| crystal | space group | case | theory | defect formation energy [eV] |
|---|---|---|---|---|
| HfZrGe$_2$S$_2$ | P4mm, tetragonal | neutral Hf vacancy ($\mathrm{V_{Hf}}$), 24-atom cell, from the pure elements | PET-MAD-S 1.6 (machine-learned potential) | 3.5 |
| BaScO$_2$I | Cmcm, orthorhombic | neutral O vacancy ($\mathrm{V_{O}}$), 30-atom cell, from the pure elements | DFT-PBEsol | 6.2 |